{"formula": "Cs3K2AgSb2", "sg": "R-3m", "case": "-4.5% biaxial strain in the (0001) plane", "xc": "DFT (LDA)", "total energy per atom referenced to zero strain [meV/atom]": 25.51, "half-trace of the in-plane stress tensor (compression negative) [GPa]": -2.595}
{"formula": "ZrGeO4", "sg": "I41/a", "case": "-1.5% biaxial strain in the (001) plane", "xc": "DFT-PBEsol", "total energy per atom referenced to zero strain [meV/atom]": 6.963, "half-trace of the in-plane stress tensor (compression negative) [GPa]": -7.256}